PBEsol gives In2AlGaS4 (Cm) a hole eff. mass (directional harmonic avg.) of 0.472 m_0, a GH of 21.83 GPa, an isotropic Young's modulus in the Voigt–Reuss–Hill (VRH) scheme of 54.28 GPa, a max. Γ phonon freq. (computed cell) of 464.3 cm-1, an InAlS2–InGaS2 mixing energy (Ima2 endmembers as reference) of 1.853 meV per atom and a νH of 0.243. r2SCAN+rVV10 predicts that ordered WSe0.25Te1.75 (Cm) (remark: doubtful) has a hole eff. mass (directional harmonic avg.) of 1.254 m_0. PBEsol gives ordered Mg0.8Zn0.2Se (R3m) a hole eff. mass (directional harmonic avg.) of 0.453 m_0, a GH of 16.58 GPa, an isotropic Young's modulus in the Voigt–Reuss–Hill (VRH) scheme of 44.81 GPa, an elastic modulus C11 of 77.33 GPa and an elastic modulus C12 of 38.17 GPa. mTASK gives Cs2CaMgBi2 (P-4m2) a hole eff. mass (directional harmonic avg.) of 0.859 m_0. PBEsol predicts that Sc2InAlN4 (Cmmm) has a hole eff. mass (directional harmonic avg.) of 0.301 m_0, a GH of 144.8 GPa, an isotropic Young's modulus in the Voigt–Reuss–Hill (VRH) scheme of 353.0 GPa, a νH of 0.219 and a vL (polycrystal) of 8.537 km s⁻¹. r²SCAN predicts that LiMgSeI (R3m) has a hole eff. mass (directional harmonic avg.) of 0.708 m_0. r2SCAN+rVV10 predicts that Zr3PtS3Se5 (P3m1) has a hole eff. mass (directional harmonic avg.) of 0.291 m_0. rVV10 predicts that MgPb2I6 (C2/m) has a hole eff. mass (directional harmonic avg.) of 0.663 m_0, a GH of 6.81 GPa, an isotropic Young's modulus in the Voigt–Reuss–Hill (VRH) scheme of 18.02 GPa and a νH of 0.323. LDA gives CdZn4SSe4 (R3m) a hole eff. mass (directional harmonic avg.) of 0.269 m_0. SG4 gives Cu2SnO2 (C2/c) (remark: doubtful: the gap is so narrow that the bands may be inverted) a hole eff. mass (directional harmonic avg.) of 0.799 m_0. r²SCAN gives CsKRb3F5 (Cm) (remark: doubtful) a hole eff. mass (directional harmonic avg.) of 6.589 m_0. r²SCAN predicts that Ga3BP4 (R3m) has a hole eff. mass (directional harmonic avg.) of 0.238 m_0. AM05 predicts that ScGaAl2N4 (R3m) has a hole eff. mass (directional harmonic avg.) of 0.746 m_0. r2SCAN-L gives YLuF2Cl4 (C2) (remark: doubtful) a hole eff. mass (directional harmonic avg.) of 1.536 m_0. r²SCAN gives Cs2Rb2NaAg3S4 (Fmm2) a hole eff. mass (directional harmonic avg.) of 1.020 m_0. PBEsol gives Cd2HgZnS4 (Pmm2) a hole eff. mass (directional harmonic avg.) of 0.248 m_0, a GH of 20.22 GPa, an isotropic Young's modulus in the Voigt–Reuss–Hill (VRH) scheme of 54.92 GPa, a max. Γ phonon freq. (computed cell) of 306.4 cm-1, a νH of 0.358 and a vL (polycrystal) of 4.074 km s⁻¹. PBEsol gives InGaSTe (Pmn21) a hole eff. mass (directional harmonic avg.) of 0.514 m_0, a GH of 19.15 GPa, an isotropic Young's modulus in the Voigt–Reuss–Hill (VRH) scheme of 46.80 GPa, a max. Γ phonon freq. (computed cell) of 329.7 cm-1, a νH of 0.222 and a vL (polycrystal) of 3.114 km s⁻¹. r²SCAN predicts that RbCa3ZnPAs2 (Pmm2) (remark: doubtful) has a hole eff. mass (directional harmonic avg.) of 0.801 m_0. r²SCAN gives HgMg4STe4 (R3m) a hole eff. mass (directional harmonic avg.) of 0.274 m_0. PBEsol gives Zr3PbO8 (P-43m) (remark: doubtful) a hole eff. mass (directional harmonic avg.) of 1.433 m_0. r2SCAN+D3(BJ) predicts that Ag3SF (R3) has a hole eff. mass (directional harmonic avg.) of 1.051 m_0. PBEsol predicts that LiHTe (P21/m) has a hole eff. mass (directional harmonic avg.) of 0.419 m_0. r2SCAN+rVV10 predicts that CdPbSSe (P3m1) has a hole eff. mass (directional harmonic avg.) of 1.017 m_0. LMBJ predicts that Ca2Sc2O5 (C2/m) (remark: doubtful) has a hole eff. mass (directional harmonic avg.) of 1.621 m_0. HSE06 gives Cd2HgZnTe4 (Pm) a hole eff. mass (directional harmonic avg.) of 0.188 m_0 and a Cd3ZnTe4–Hg3ZnTe4 mixing energy (Amm2 endmembers as reference) of 0.782 meV per atom. GLLB-SC predicts that BeCdZn2Te4 (Cm) has a hole eff. mass (directional harmonic avg.) of 0.268 m_0. LDA predicts that In3Ga3SeS2Te3 (P1) (remark: doubtful: it relaxed to a cell whose proportions differ from the given one's by over 8%) has a hole eff. mass (directional harmonic avg.) of 0.187 m_0 and an InGaSeTe–InGaSTe mixing energy (Cm endmembers as reference) of -0.129 meV per atom. r²SCAN predicts that RbNa2P (Pmmn) (remark: doubtful) has a hole eff. mass (directional harmonic avg.) of 1.289 m_0. LDA gives Cs4ZnP2 (R-3m) a hole eff. mass (directional harmonic avg.) of 0.919 m_0, a GH of 7.02 GPa, an isotropic Young's modulus in the Voigt–Reuss–Hill (VRH) scheme of 18.59 GPa, an elastic modulus C11 of 28.68 GPa, an elastic modulus C12 of 13.92 GPa and an elastic modulus C13 of 9.25 GPa. mTASK predicts that BaNb2O6 (C2/m) (remark: doubtful) has a hole eff. mass (directional harmonic avg.) of 1.347 m_0. AM05 predicts that HfTi2FeOs2Al6 (Imm2) (remark: doubtful) has a hole eff. mass (directional harmonic avg.) of 0.656 m_0. PBEsol predicts that Cd7S5Se2 (R3m) has a hole eff. mass (directional harmonic avg.) of 0.285 m_0, a GH of 16.92 GPa, an isotropic Young's modulus in the Voigt–Reuss–Hill (VRH) scheme of 46.29 GPa, an elastic modulus C11 of 86.46 GPa and an elastic modulus C12 of 46.66 GPa.